Calculated properties

monoclinic ZrO2, pair made of Nb incorporated on the Zr sublattice and a vacancy on the O sublattice, charge 0, spin 1/2, on the O site with 4 Zr at a mean 2.21 Å, about C1 symmetry, nucleus: Zr with 7 O at 2.05 to 2.28 Å, 3.41 Å from the atom with the most spin by HSE06 (remark: not checked against measurements) → quadrupole coupling eQVzz/h of ⁹¹Zr -23.6 MHz, field-gradient asymmetry η 0.28